DFT results

MFM capacitor at V = 0 (film: Pca21 Hf0.5Zr0.5O2 (001), both electrodes: RuO2 (100) with O termination), 8 cation planes thick, ordered alloy, rutile RuO2 strained to fit the film, abrupt single-domain model, polarization counted from cubic fluorite, with 1/2 H added for each outermost cation at its top interface, polarized away from the top interface by PBEsol on r2SCAN+rVV10 geometries (remark: not checked against measurements; an energy is sensitive to spin; the reference film became distorted at an interface; includes any change in the interface's reconstruction) => uncorrected ΔE_H vs. stoichiometric interface and H2 (0 K) -1.31 eV per H added